DFT results

| formula | space group | method | mean atomic volume [Å³/atom] |
|---|---|---|---|
| Al2GaN2As | P3m1 | MS-B86bl | 14.0 |
| GeSi3O8 | C2/m | PET-OMAD-S (machine-learned potential) | 8.2 |
| SrCaZnTe3 | Cmcm | PET-OMAD-S (machine-learned potential) | 30.4 |
| LaRhGe | I41md | PBEsol | 22.0 |